Task: estimate the rev-vdW-DF2 result for Ru(CF3C(O)CC(CF3)O)(hfac)(CO)2 adsorbed on Ru(0001) (hfac: hexafluoroacetylacetonate).
Answer: shortest bond from adsorbate Ru to surface Ru 2.72 Å, shortest bond from adsorbate C to surface Ru 2.06 Å, shortest bond from adsorbate O to surface Ru 1.99 Å, longest Ru-C bond length within the adsorbate 1.96 Å, longest C-O bond length within the adsorbate 1.42 Å and longest Ru-O bond length within the adsorbate 2.37 Å

Q: What does r2SCAN meta-GGA give for fluorine impurity at the CSL Σ5 (210)[001] symmetric tilt boundary in fcc rhodium (1 solute atom per 0.81 nm²) (remark: not checked against measurements; the host has moments that may be an artifact)?
A: The free-surface segregation energy from a substitutional site in bulk Rh (negative if bound) (solute left where the cleavage finds it) is -4.16 eV.